Computed values

[ωB97M-V/SMD//B3LYP-D4] reaction in water in which H2O2 oxidizes the Si–C bond of Si(OH)2F-CH3 (a molecular model of an organosilicate low-k material), reactants plus 3 explicit H2O, etchant conc. 1 M, multistep oxidative route (remark: this method missed its lab check; the change with temperature is unreliable; probably too high, as this functional overestimates saddles with a long O-O bond): ΔG‡(80 °C, largest rise from reactants or any earlier minimum) = 169.4 kJ mol⁻¹, log10 k (Eyring, per bond, k in s⁻¹, 80 °C, 1 M etchant) = -12.2
[PBE0-D3(BJ) on r²SCAN+rVV10 geometries] a-WO3, reaction W-O + H2S → W-SH + H-O of one molecule with one W-O bond, at one 1.7 Å bond picked for a low product, with the attacked W bonded to 4 O, and the leaving O to 1 W (remark: barely checked against measurements; a learned potential made the glass; other bonds change too; its cells are open ones, with large voids; probably about 0.2 eV too low, to judge by coupled cluster on molecules; the search is unsure in glasses with a metal; the attacked bond doesn't fully break): energy barrier relative to the most stable pre-reaction complex at the bond = 0.78 eV
[rev-vdW-DF2//r²SCAN+rVV10] CoCp(CO)2 adsorbed on 4H-SiC(0001), with one H on each top Si atom, coverage 1.02 per nm², intact (remark: not checked against measurements): E_ads (negative for stable adsorption) = -0.38 eV
[hybrid DFT (HSE06)] β-gallium oxide (C2/m, #12), defect pair of a C substitutional on O and an O vacancy defect, on O bonded to 3 Ga at 1.91 Å on average and O bonded to 4 Ga at 2.01 Å on average, magnetization 1 μB per cell at charge +1 and 0 μB per cell at charge 0, not the lowest-energy form at charge +1 (remark: one charge is never the lowest (negative U)): mass-weighted lattice relaxation ΔQ between the +1 and 0 charge states = 2.76 amu^½ Å, largest atom displacement on changing charge state, +1/0 = 0.18 Å
[PBEsol on HSE06 geometries] diamond cubic silicon (Fd-3m, #227), defect pair of a substitutional Se dopant and a substitutional Te dopant, charge +1, spin 1/2, about C3v symmetry, nucleus: Se with 3 Si at 2.41 to 2.42 Å, part of the defect, 2.41 Å from the atom with the most spin (remark: probably depends on the cell's size; sensitive to the k-mesh; the isotropic part lacks core polarization; in a test radical the isotropic part was over 25% off the all-electron value): isotropic ⁷⁷Se hyperfine coupling constant = 590 MHz, axial part b of the ⁷⁷Se hyperfine interaction (A∥ = a_iso + 2b) = 10.9 MHz
[r²SCAN ΔSCF] amorphous In-Ga-Zn oxide (In:Ga:Zn = 1:1:4), metal with a share of the trapped electrons at interstitial H (charge -1; with two electrons trapped on metals) (remark: not checked against measurements; a learned potential made the glass; without the cell's charged background, about 0.2 eV higher per unit of positive charge; some sites may ionize in a larger cell; some sites aren't minima in HSE06; some sites include a lasting rearrangement of the glass; most sites are probably less stable than at charge +1): In 3d core-level shift (CLS) averaged over 26 In sites and referenced to the mean In binding energy in the defect-free film = -0.44 eV, lowest In 3d binding energy shift among 26 In sites with respect to the In average in the defect-free film = -0.77 eV, In 3d BE shift vs. the defect-free film's In mean (highest of 26 sites occupied by In) = 0.13 eV, In 3d core-level shift (CLS) averaged over the 12 sites with 3 O as bonded neighbours and referenced to the mean In binding energy in the defect-free film = -0.34 eV, In 3d core-level shift (CLS) averaged over the 10 sites with 4 O as bonded neighbours and referenced to the mean In binding energy in the defect-free film = -0.46 eV, In 3d core-level shift (CLS) averaged over the 3 sites with 5 O as bonded neighbours and referenced to the mean In binding energy in the defect-free film = -0.65 eV
[PBEsol on rescaled r²SCAN geometries] TiAl (P4/mmm), free-standing 1.14 nm diameter [110] nanowire, indices of the four-atom cell, 18 atoms per repeat, as Al9Ti9: max. site magnetic moment = 1.05 μ_B, minimum atomic magnetic moment m_min (negative when opposite to the largest moment) = -0.47 μ_B, Σμ_i over all atoms in the 18-atom cell = 2.47 μ_B
[PBE0-D3(BJ)//ωB97X-D3(BJ) (ωB97X-V for some structures)] vapor-phase oxidative addition (OA) step Ni(CO)3 + N2H4 → Ni(NH2)2(CO)3 (remark: the same calculation in ωB97M-V missed its lab check on transition metals' reaction enthalpies; a species has a lower, rearranged form; a species is a high-lying triplet, not what would really form): enthalpy of reaction at 298 K = 112.7 kJ mol⁻¹
[HSE06-D3(BJ)//r²SCAN+rVV10] silanol-terminated SiO2(101) in the α-cristobalite structure, αOH = 4.9 OH/nm² (single silanols only), reaction O-Mn(C5H5)* + H2 → O-MnH* + CpH (co-reactant's ligand exchange; following O-H* + MnCp2 → O-Mn(C5H5)* + CpH; the grafted Mn is bonded to one O and one OH of the surface), periodic surface cell, 1.63 nm² (remark: not checked against measurements; the reference surface isn't in its lowest form; the reference surface relaxed to a lower form): adsorption energy before reaction (negative if bound) = -0.08 eV
[r²SCAN with a full core hole] a-InGaO (In:Ga = 2:1), O atom (neighbours Ga at 1.86 Å (which has 4 O), In at 2.25 Å (5 O), In at 2.35 Å (6 O), In at 2.41 Å (6 O); 2.4 Å from the defect) at an O vacancy (charge 0; the missing O was bonded to 1 In and 2 Ga; nearest metals Ga at 1.7 Å, Ga at 2.0 Å, In at 2.4 Å, In at 2.9 Å and Ga at 3.7 Å), broadening = 1 eV, energy calibrated to expt. ZnO peak (remark: not checked against measurements; a learned potential made the glass; it may ionize in a larger cell): O K-edge absorption intensity at the top of peak 1 of 3 (as a cross section) = 1.39 Mb, O K-edge XAS intensity at the top of peak 2 of 3 (as a cross section) = 0.72 Mb, oxygen K-edge X-ray absorption cross section at peak 3 of 3 = 0.46 Mb
[r²SCAN+rVV10] a free-standing (011) film of 8 cation layers cut from monoclinic (P21/c) Hf0.5Zr0.5O2, Hf and Zr in alternate planes, with 3 × (O replaced by 2 F) on each face per 38 Å² cell (remark: not checked against measurements): average nearest-neighbour bond length in cation plane 1 counted inwards from the surface (mean of upper and lower faces) = 2.070 Å, average nearest-neighbour bond length in cation plane 2 counted inwards from the surface (mean of upper and lower faces) = 2.127 Å, average nearest-neighbour bond length in cation plane 3 counted inwards from the surface (mean of upper and lower faces) = 2.143 Å, average nearest-neighbour bond length in cation plane 4 counted inwards from the surface (mean of upper and lower faces) = 2.121 Å
[HSE06 on r²SCAN geometries] a-InGaO (In:Ga = 1:2), O atom (bonded to 1 In and 2 Ga; 3.51 Å from the defect) (the lower in coupling of 2 such) at an O vacancy (charge +2; the missing O was bonded to 2 In and 1 Ga; nearest metals In at 1.6 Å, Ga at 2.6 Å, In at 2.6 Å, Ga at 3.1 Å and Ga at 3.6 Å) (remark: such values missed their lab check; a learned potential made the glass; includes a lasting rearrangement of the glass): ¹⁷O quadrupole coupling C_Q (eQV_zz/h) = 4.73 MHz
[PBEsol on HSE06 geometries] cubic Y2O3 (Ia-3), Hf on Y's site next to a vacancy of Y, charge -1, spin 1/2, on the Y site with 6 O at a mean 2.28 Å and the Y site with 6 O at a mean 2.28 Å, about C1 symmetry, nucleus: O with 4 Y at 2.27 to 2.37 Å, 2.76 Å from the atom with the most spin (remark: this charge is never the stable one): ¹⁷O Fermi contact term = -4.80 MHz, axial component of the ¹⁷O hyperfine tensor, (A∥ − A_iso)/2 = -13.2 MHz, ¹⁷O quadrupole coupling constant = -0.99 MHz, Voronoi atomic spin population ρ = 0.085 electrons
[DD-r²SCAN] Si2N2O (Cmc21), Ni on Si's site, net spin 3 μB at charge -1 and 2 μB at charge -2: E(-1/-2) - E_VBM = 3.96 eV, E_CBM - E(-1/-2) = 4.08 eV
[r²SCAN ΔSCF on r²SCAN+rVV10 geometries] hydroxylated anatase TiO2(001), with 4.7 terminal OH per nm², surface O atom (bonded to H and Ti, and to Zr of the adsorbate; 0.3 Å above the adsorbate-free surface's top heavy atom) beside the adsorbed product of the step O-H* + ZrCl4 → O-ZrCl3* + HCl, coverage 0.78 per nm² (remark: its lab check passed, but had no case like this; the real surface's full reconstruction is left out; the product may have lower forms): O 1s binding energy (referenced to the vacuum level of the adsorbate-free surface, calibrated to one measured line) = 537.55 eV, O 1s CLS relative to the substrate component = 1.90 eV, initial-state contribution to the substrate-referenced oxygen 1s binding-energy shift = 0.54 eV, ΔBE_final(O 1s) vs. substrate peak = 1.36 eV
[r²SCAN ΔSCF on r²SCAN+rVV10 geometries] bare Al(111), Cl atom (in AlCl2; bonded to Al) of the adsorbed product of the step AlCl3 → AlCl2* + Cl*, coverage 0.91 per nm² (remark: not checked against measurements; the product may have lower forms): Cl 2p3/2 binding energy shift relative to Cl bonded to Al in gas-phase AlCl3 (work function of the adsorbate-free surface added) = -3.50 eV, Cl 2p3/2 BE shift, initial-state part (adsorbate-free surface WF added, reference: Cl bonded to Al in gas-phase AlCl3) = -1.23 eV, electronic relaxation part of the work-function-corrected chlorine 2p3/2 XPS shift vs. Cl attached to Al in AlCl3 vapour (Φ of the adsorbate-free surface added) = -2.27 eV
[DFT (LDA)] anatase TiO2 with 2 Ti replaced by W and 1 Ti vacancy per 16 f.u., lowest-energy config. found, stress σ = 0 (remark: the same calculation in r2SCAN+rVV10 missed its lab check; these methods wrongly put other TiO2 phases below rutile): ΔE vs. rutile = 7.0 meV per formula unit
[rev-vdW-DF2] hydrogen interstitial in the subsurface region of Mo(100), most favorable subsurface site in the top 2.15 Å for the most weakly adsorbed atom at a coverage of 15.1 H atoms per nm² (12 per supercell), the rest left on the surface: lowest of the three vibrational frequencies of H (host atoms fixed) = 1156 cm⁻¹, H vibrational frequency (second highest of three modes, frozen lattice) = 1418 cm⁻¹, wavenumber ν̃ of the highest of three localised hydrogen vibrations in a static lattice = 1536 cm⁻¹
[RPBE//rev-vdW-DF2] C2H5 on the dmpd-covered Ru(0001) surface (1.3 dmpd nm⁻²), 1.59 nm² cell, dmpd: 2,4-dimethylpentadienyl (remark: the same calculation in rev-vdW-DF2 missed its lab check on clean surfaces): formation energy with CH4(g) and H2(g) as reference states = 1.86 eV
[hybrid DFT (HSE06)] α-Al2O3 (R-3c), Zn on Al's site next to interstitial Cu, in its lowest form at each charge (remark: the supercell may bias an open shell's anisotropy; not checked against measurements): change in defect formation energy at -1.5% volumetric strain under hydrostatic deformation, charge state +1, Fermi level at the VBM = 373 meV, change in defect formation energy at +1.5% volumetric strain under hydrostatic deformation, charge state +1, Fermi level at the VBM = -362 meV, change in defect formation energy at -2% biaxial strain in the (001) plane for charge state +1, with the Fermi level at the VBM = 526 meV, change in defect formation energy at +2% biaxial strain in the (001) plane for charge state +1, with the Fermi level at the VBM = -273 meV, formation energy at -1% strain under [100] uniaxial stress relative to the unstrained crystal, charge state +1, energetically most favourable orientation, Fermi level at the valence band maximum = 70 meV, formation energy at +1% strain under [100] uniaxial stress relative to the unstrained crystal, charge state +1, energetically most favourable orientation, Fermi level at the valence band maximum = -81 meV
[hybrid DFT (HSE06)] GaAl3P4 (P-43m), interstitial Au, an ordered alloy (remark: a lower state may be missing; a further charge may be stable; this method missed its lab check): q_max (stable charge states) = 1 e, lowest stable defect charge state = -1 e
[r²SCAN on HSE06 geometries] wurtzite AlN (P63mc), Li on Al's site next to Ti on Al's site, charge -2, spin 1/2, about Cs symmetry, nucleus: Ti with 4 N at 1.86 to 2.16 Å, part of the defect and with the most spin (remark: transition-metal guests' couplings missed their lab check; the orbital term is left out, and may be large; in a test radical the isotropic part was over 25% off the all-electron value): dipolar hyperfine constant T for ⁴⁷Ti (A∥ = a_iso + 2T) = 14.4 MHz
[PBEsol on HSE06 geometries] monoclinic HfO2 (P21/c), S on O's site next to Zr on Hf's site, charge -1, spin 1/2, on the O site with 3 Hf at a mean 2.08 Å, about C1 symmetry, nucleus: Zr with 6 O at 2.18 to 2.28 Å and 1 S at 2.40 Å, part of the defect and with the most spin (remark: not checked against measurements): CQ(⁹¹Zr) = 23.9 MHz
[HSE06 on r²SCAN geometries] AlP (F-43m), Zn on Al's site at the Al core of the 30° Shockley partial, Burgers vector 1/6⟨112⟩, line along ⟨110⟩, glide plane (111), core structure: glide set, with its core atoms paired along the line, one defect per 15.5 Å of line (remark: the same calculation in r2SCAN missed its lab check in Si; includes the potential of a charged line, which depends on the cell): dislocation binding energy (positive = attractive), EF at 55% of the gap above the VBM, charge +1 at the core and -1 in the bulk = 1.23 eV, binding energy to the dislocation in charge state -1 (positive = attractive) = -0.02 eV